Simulation summary

crystal; symmetry; system; theory; remark; result
W(110) slab with a SiF adsorbate layer; -; surface cell area 1.14 nm²; rev-vdW-DF2; the program warned about an electronic state; ΔE_f per adsorbate at θ = 13.2 nm⁻² (ref. HF(g), SiH4(g), H2(g)) -2.13 eV
YAG (Y3Al5O12); Ia-3d; S_O defect; r2SCAN with HSE06 band edges; a further charge may be stable; "highest stable charge state 6 e; minimum stable charge q_min 0.00 e"
the reaction Ti(CH2)* → Ti* + CH2* on Si-terminated TiSi(210) (axes b < c < a); -; -; rev-vdW-DF2; this method puts whole depositions too far uphill; reaction energy for separately adsorbed reactants and products 0.35 eV
α-cristobalite SiO2(101) with 4.9 single silanols per nm²; -; "surface O atom (bonded to Si, and to Si of the adsorbate; 0.3 Å below the adsorbate-free surface's top heavy atom) beside the adsorbed product of the step O-SiMe3* + O3 → O-SiMe2(OOOMe)* (earlier: SiMe3(NMe2) binds at O-H and loses NMe2 as HNMe2), coverage 0.61 per nm²"; r2SCAN ΔSCF on r2SCAN+rVV10 geometries; "its lab check passed, but had no case like this; the product may have lower forms"; "O 1s core-level binding energy (CLBE, from the surface's pre-adsorption vacuum level, aligned to one measured peak) 537.87 eV; O 1s binding energy shift relative to the substrate peak -0.10 eV; O 1s BE shift from the substrate line (initial-state part only) 0.00 eV; O 1s final-state shift vs. the substrate line -0.10 eV"
gas-phase ion-pair formation e⁻ + MoCl3(PMe3)2 → MoCl3(PMe3)⁻ + PMe3⁺ + e⁻; -; -; ωB97M-V//ωB97X-D3(BJ); not checked against measurements; thermochemical reaction threshold ΔE(0 K) 7.03 eV
gaseous AlC6H16NO, the monomer of Al2(C4H10NO)2(Me)4 (C4H10NO has SMILES CNCCC[O-]); -; from the crystal with space group P21/c, 2 formula units per primitive cell; rev-vdW-DF2; -; "dipole moment 5.24 D; lowest harmonic wavenumber 63 1/cm"
gaseous TaF5(OMe2)⁻; -; doublet, anion of: (dimethyl ether)pentafluorotantalum; ωB97X-D3(BJ); -; largest angle subtended at Ta by F and O 176 degrees
Ga-doped monoclinic Hf0.5Zr0.5O2 (P21/c) with Ga on 6.25% of cation sites and charge-compensating vacancies on 1.56% of O sites; -; epitaxially strained to the (111) plane of the polar phase at -2% biaxial strain, in its own lowest-energy orientation, single Hf15Zr15Ga2O63 SQS; DFT-r2SCAN; "not checked against measurements; the monoclinic phase is strongly distorted"; "smallest pseudocubic lattice constant 5.045 angstrom; intermediate edge length of the pseudocubic cell 5.169 angstrom; max(a_pc, b_pc, c_pc) 5.347 angstrom"
a-Al2O3 with an OH site density of 7.2 sites/nm²; -; reaction O-H* + SiH2Cl2 → O-SiH2Cl* + HCl, 1.11 nm² supercell; r2SCAN+rVV10; "one patch of a glass that a learned potential made; other bonds change too; the saddle covers only part of the step; the slab has a lower form"; "d_TS(H–Cl) of the bond formed in the reaction 2.10 angstrom; d_TS(Si–O) of the bond formed in the reaction 1.71 angstrom; d_TS(O–H) of the bond cleaved in the reaction 1.00 angstrom; d_TS(Si–Cl) of the bond cleaved in the reaction 2.68 angstrom; lower bound on the magnitude of the imaginary vibrational frequency at the transition state 72 1/cm; ZPE(TS) − ZPE(separated reactants) 0.07 eV"
gas-phase release of a singly charged oxygen cation from WO2Cl2⁺ to form WOCl2; -; -; ωB97M-V//ωB97X-D3(BJ); "not checked against measurements; a ground state's spin is unsure"; E_diss at 0 K 9.16 eV
the Σ3 (11-1)/(-1-15)[1-10] asymmetric tilt grain boundary in rock-salt ZrN; -; -; DFT-r2SCAN; not checked against measurements; work of separation of the perfect crystal along the grain boundary planes 4.86 J/m2
amorphous In-Ga-Zn oxide (In:Ga:Zn = 2:3:1); -; "Ga atom (neighbours O at 1.82, 1.84 and 1.87 Å; nearest metal Zn at 3.10 Å; 1.91 Å from the defect) with the most spin in its sphere at an O vacancy (charge +1; the missing O was bonded to 2 In and 2 Ga; nearest metals Ga at 1.9 Å, In at 2.3 Å, Ga at 2.5 Å, In at 2.8 Å and In at 3.6 Å)"; LAK on r2SCAN geometries; "a learned potential made the glass; it may ionize in a larger cell; this form is never the stable one in HSE06"; "integrated s spin density within the atom's PAW sphere 0.093 electrons; p-orbital spin population in the atom's PAW sphere 0.099 electrons; n_d↑ − n_d↓ in the atom's PAW sphere 0.004 electrons"
an extra F atom in amorphous WN; -; mean over cells, at the highest saddle of the easiest endless path; DFT-r2SCAN; a learned potential made the glass; "distance from F to the nearest host atom 1.99 Å; coordination number of F 4.3"
InGaZnO4 in a low-density amorphous state at 5.53 g/cm³; -; O atom (neighbours Ga at 1.82 Å (which has 4 O), Zn at 1.99 Å (4 O), In at 2.10 Å (5 O)), melt-quench model no. 2, without defects, 1 eV smearing, energy calibration from the experimental ZnO peak position; r2SCAN with a full core hole; "not checked against measurements; a learned potential made the glass"; "O K-edge XAS peak cross-section (1st of 4 peaks) 1.05 Mb; O K-edge XAS peak cross-section (peak 2 of 4) 0.79 Mb; maximum cross-section of the 3rd of 4 peaks in the O K-edge absorption spectrum 0.75 Mb; oxygen K-edge X-ray absorption cross section at peak 4 of 4 0.48 Mb"
reaction Ru(acac)2(CO)2* → Ru(CH3C(O)CHC(CH2)O)(acac)(CO)2* + H* on Ru(0001) precovered with 1.3 acac per nm²; -; 1.59 nm² cell, acac: acetylacetonate; rev-vdW-DF2; the barrier may be too high, as the path starts above the reactants' lowest state; "stretched C-H bond length in the TS geometry (bond breaking) 1.50 angstrom; modulus of the imaginary harmonic frequency of the transition structure on a rigid slab 808 1/cm; q_ads(TS), net Bader charge -1.07 e; E_ZPE(TS) − E_ZPE(IS) -0.11 eV"
SiH2Cl2···HN(CH3)2 precursor complex on the gas-phase protolysis pathway to SiHCl2N(CH3)2 + H2; -; total electron spin 0; ωB97X-D3(BJ); -; "interatomic distance for the H-H bond made in the reaction 2.65 angstrom; H–H Mayer bond order (bond formed in the reaction) 0.00"
amorphous oxide of In and Zn in the atomic ratio 2:1; -; "O atom (bonded to 2 In and 2 Zn; 3.80 Å from the defect) at interstitial H (charge -1; as a hydroxyl; nearest metals Zn at 2.5 Å, Zn at 2.6 Å, In at 2.6 Å, In at 2.6 Å and In at 2.8 Å)"; HSE06 on r2SCAN geometries; "such values missed their lab check; a learned potential made the glass; it may ionize in a larger cell; metals trap two of the electrons, and in HSE06 such forms are almost never as stable as charge +1; includes a lasting rearrangement of the glass"; ¹⁷O NMR quadrupolar coupling parameter C_Q -2.98 MHz
acetylacetonate dissociation into CH3CCHC(CH3)O and O on the Al/Ni-terminated (110) surface of NiAl; -; acac: acetylacetonate; optB88-vdW//rev-vdW-DF2; not checked against measurements; reaction energy for separately adsorbed reactants and products -0.11 eV
bare C54-TiSi2(001) versus amorphous HfO2 with 6.7 OH per nm²; -; "initial uptake of tetrakis(dimethylamido)hafnium after the inhibitor trimethoxy(propyl)silane (100 Pa; a full layer wherever it stays), precursor at 10 Pa"; transition-state theory on r2SCAN+rVV10 (no better than guessing on published processes); "this method missed its lab check on sticking probabilities; first steps on ideal surfaces, not a film's selectivity; one patch of a glass that a learned potential made; the limits are for a further step that takes 1 s or no time; the slab has a lower form; this approach missed its lab check on selectivity; uptake on TiSi2(001) is rough"; "lower limit of log10 of the uptake rate on TiSi2(001) over that on HfO2 at 150 °C 1.2; upper end of the estimated range of log10 of the TiSi2(001)-to-HfO2 uptake rate ratio at 150 °C 13.0"
amorphous InGaZnO_x (In/Ga/Zn molar ratio 3/1/2); -; "In atom (bonded to 6 O; to 5 O without the defect; 2.71 Å from the defect) at interstitial H (charge +1; as a hydroxyl; nearest metals In at 2.6 Å, In at 2.6 Å, In at 2.7 Å, In at 3.1 Å and In at 3.3 Å)"; LAK on r2SCAN geometries; "such values missed their lab check, which had only other elements; a learned potential made the glass"; ¹¹⁵In quadrupole coupling C_Q (eQV_zz/h) 142 MHz
MoSi2; I4/mmm; freestanding 0.78-nm-thick (001)-oriented thin film, 6 atomic layers thick, terminated on each side by Si 1.29 Å above the next Mo plane before relaxation, ordered top-side O adsorption at 9.7×10¹⁴ atoms/cm², [010] transport at 300 K; DFT-r2SCAN; "not checked against measurements; partly reconstructed from the ideal cut"; "ballistic conductance divided by width (G_b/W) 2.85 G₀/nm; specific ballistic conductance G_b/A 0.282 ×10¹⁵ S/m²; ballistic G/A as a fraction of the bulk value 2.61; conductivity relative to bulk at the same constant relaxation time 1.29"
fcc Ir(111)/C/fcc Ir(111) junction with 6.9 C atoms per nm²; -; written bottom/top, close-packed rows ∥, the two leads aligned with each other; DFT-r2SCAN; "this method missed its lab check; an idealized interface"; smallest work of separation among the possible fracture planes 3.53 J/m2
the reaction CH3CHNCH3* → CH3CNCH3* + H* on Al-terminated RuAl(100); -; -; harmonic transition-state theory on optB88-vdW//rev-vdW-DF2; the same calculation in rev-vdW-DF2 missed its lab check on barriers; "log10 k_fwd (s⁻¹) at 200 °C 9.9; log10 k_fwd (s⁻¹) at 300 °C 10.6; log10 k_fwd (s⁻¹) at 400 °C 11.0; common logarithm of the rate constant of the back reaction in s⁻¹ per site, at 300 °C and unit coverages 8.0; log10 of the reactive sticking coefficient at 300 °C 0.0"
a Si dangling bond (backed by two Si and one O) near the interface of HfO2/SiO2 on Si(001); -; 0.6 Å into the Si from interface 1, the upper (001) face of Si against SiO2, total charge 0, reaction: Si• + H2 → Si-H + H; DFT-r2SCAN; "one path at one site in one model; the released atom ends up bonded, not free; only H's modes are counted; the same calculation in HSE06 missed its lab check"; "ZPE correction to E_a,fwd with ordinary hydrogen (protium) -0.140 eV; ZPE correction to E_a,fwd with D in place of H -0.099 eV; zero-point energy correction to the reverse barrier for hydrogen -0.147 eV; zero-point contribution to the barrier of the back reaction with deuterium -0.104 eV; ΔZPE of reaction for H 0.008 eV; zero-point energy contribution to ΔE of reaction, with deuterium 0.005 eV"